Crystal; Symmetry; System; Theory; Average nearest-neighbor distance around Rh (CN = 4) [Å]
strontium iridium rhodium boride (SrIrRhB2); F222, #22; (1,1) superlattice; r²SCAN; 2.143